Crystal & System & Method & Remark & Result \\
\hline
the gas-phase reaction GeF4 + NH3 → GeF3(NH2) + HF & - & r2SCAN-D4//PBE0-D3(BJ) & not checked against measurements & heat of reaction at 298 K (ΔH, negative if exothermic) 24.7 kJ/mol \\
TiF4 + AlH(CH3)2 → TiHF3 + Al(CH3)2F (gas-phase ligand exchange) & - & PW6B95-D3(BJ)//ωB97X-D3(BJ) & not checked against measurements & heat of reaction ΔH at 298 K -0.8 kJ/mol \\
gas-phase oxidative addition Rh(MeCp) + HCl → RhH(MeCp)Cl & - & CCSD(T)//ωB97X-D3(BJ) & the same calculation in ωB97M-V missed its lab check on transition metals' reaction enthalpies & heat of reaction ΔH at 298 K -221.5 kJ/mol \\
gas-phase reaction Si(NMe2)3(OMe) → SiH(NMe2)3 + HCHO & - & r2SCAN-D4//PBE0-D3(BJ) & not checked against measurements & heat of reaction at 298 K (ΔH, negative if exothermic) 211.1 kJ/mol \\
gas-phase reaction Rh(C2H4)2(acac) → Rh(C2H4)2 + acac & acac: acetylacetonate & CCSD(T)//PBE0-D3(BJ) & not checked against measurements & ΔH_rxn at 298 K 381.3 kJ/mol \\
protonolysis reaction TiBr4 + HN(CH3)2 → Ti(N(CH3)2)Br3 + HBr in the gas phase & - & PBE0-D3(BJ)//ωB97X-D3(BJ) & the same calculation in ωB97M-V missed its lab check on transition metals' reaction enthalpies & heat of reaction ΔH at 298 K 28.7 kJ/mol \\
gas-phase reaction Al(CH3CH(CH2)CH3)2(N(CH3)2) → Al(CH3CH(CH2)CH3)(N(CH3)2)(CH3) + CH3CHCH2 & - & RPBE//PBE0-D3(BJ) & not checked against measurements & ΔH_rxn at 298 K 34.7 kJ/mol \\
the gas-phase reaction CH3C(CH3)NC(CH3)O → CH3C(CH3)NCO + CH3 & - & r2SCAN-D4//PBE0-D3(BJ) & - & ΔH_rxn at 298 K 262.9 kJ/mol \\
the gas-phase reaction CF2CCHC(CF2)OH → CF2CCCCF2 + H2O & - & CCSD(T)//PBE0-D3(BJ) & not checked against measurements & ΔH_rxn at 298 K 126.3 kJ/mol \\
reaction In(CH3)3(g) + SiH4(g) → In(SiH3)(CH3)2(g) + CH4(g) & - & PBE0-D3(BJ)//ωB97X-D3(BJ) & not checked against measurements & heat of reaction ΔH at 298 K -57.0 kJ/mol \\
the gas-phase reaction ZnH(vinyl) → Zn + C2H4 & - & ωB97M(2)//PBE0-D3(BJ) & not checked against measurements & heat of reaction at 298 K (ΔH, negative if exothermic) -27.2 kJ/mol \\
gas-phase reaction cyclo[C(CH3)(SiH3)CHCHCHCH] → cyclo[C(CH2)CHCHCHCH] + SiH4 & - & rev-vdW-DF2//PBE0-D3(BJ) & not checked against measurements & ΔH_rxn at 298 K 103.6 kJ/mol \\
gas-phase reaction cyclo[CH2CH2CH2CH2CH2CH2CHCH] → cyclo[CH2CH2CH2CHCHCH2CHCH] + H2 & - & ωB97M-V//PBE0-D3(BJ) & not checked against measurements & ΔH_rxn at 298 K 112.0 kJ/mol \\
the gas-phase reaction Zn(C2H5)I → Zn(C2H5) + I & - & ωB97M(2)//PBE0-D3(BJ) & not checked against measurements & ΔH_rxn at 298 K 338.1 kJ/mol \\
gas-phase reaction YCp3 + HF → YCp2F + CpH & - & ωB97M-V//PBE0-D3(BJ) & not checked against measurements & heat of reaction at 298 K (ΔH, negative if exothermic) -37.4 kJ/mol; Gibbs free energy change of the reaction at 298 K and 1 bar -59 kJ/mol; Gibbs free energy change of the reaction at 500 K and 1 bar -74 kJ/mol; Gibbs free energy change of the reaction at 700 K and 1 bar -87 kJ/mol \\
gas-phase reaction WO2Br2 → WO2Br + Br & - & r2SCAN-D4//PBE0-D3(BJ) & not checked against measurements & ΔH_rxn at 298 K 392.7 kJ/mol \\
gas-phase reaction Cu(hfac)2 → Cu(CF3C(O)CHCO)(hfac) + CF3 & hfac: hexafluoroacetylacetonate & ωB97M(2)//PBE0-D3(BJ) & not checked against measurements & ΔH_rxn at 298 K 270.5 kJ/mol \\
the gas-phase reaction Sn(tBu)(NMe2)3 → SnH(NMe2)3 + Me2C=CH2 & - & ωB97M(2)//PBE0-D3(BJ) & not checked against measurements & heat of reaction at 298 K (ΔH, negative if exothermic) 91.6 kJ/mol \\
gas-phase reaction NbMe5 + NH3 → NbMe4(NH2) + CH4 & - & r2SCAN-D4//PBE0-D3(BJ) & not checked against measurements & heat of reaction at 298 K (ΔH, negative if exothermic) -101.3 kJ/mol \\
the gas-phase reaction Mo(OMe)6 → MoH(OMe)5 + HCHO & - & CCSD(T)//PBE0-D3(BJ) & not checked against measurements & heat of reaction at 298 K (ΔH, negative if exothermic) 163.9 kJ/mol \\
gas-phase reaction Zn(CH3)2 + CH3OH → Zn(CH3O)(CH3) + CH4 & - & PW6B95-D3(BJ)//ωB97X-D3(BJ) & - & heat of reaction ΔH at 298 K -60.9 kJ/mol \\
the gas-phase reaction W(NEtMe)6 + H2O → W(NEtMe)5(OH) + HNEtMe & - & r2SCAN-D4//PBE0-D3(BJ) & not checked against measurements & heat of reaction at 298 K (ΔH, negative if exothermic) -52.7 kJ/mol \\
gas-phase reaction Mo(CH2CHCHCH2)3 → Mo(CH2CHCHCH2)2 + CH2CHCHCH2 & - & optB88-vdW//PBE0-D3(BJ) & not checked against measurements; a ground state's spin is unsure & ΔH_rxn at 298 K 173.4 kJ/mol \\
gas-phase reaction Pt(MeCp)(CH3)3 → Pt(CH3)2 + cyclo[C(CH3)CH(CH3)CHCHCH] & - & r2SCAN+rVV10//PBE0-D3(BJ) & not checked against measurements & ΔH_rxn at 298 K 154.4 kJ/mol \\